At the r²SCANh level, BiF3 (P63/mmc) (at 10 GPa) shows a calculated smallest direct gap of 6.974 eV and a median energy of the optical transitions of 9.621 eV.
According to DFT-PBEsol, CsPbBr3 (cesium lead bromide) (P4/mbm, tetragonal) (biaxial ε∥ = +1.2%, (001) plane) has a calculated smallest direct gap of 1.642 eV.
According to DD-PBE0, SrCaPd2O6 (Amm2) has a calculated smallest direct gap of 1.596 eV.
At the DFT-HSE06 level, CdMgS4Zn2 (I-42m, tetragonal) (biaxial ε∥ = +1.5%, (001) plane) shows a calculated smallest direct gap of 3.113 eV, a hole mass (harmonic mean over directions) of 0.623 m_e, an energy relative to the unstrained cell of 1.986 meV/atom and a mean in-plane stress, positive in tension of 1.019 GPa.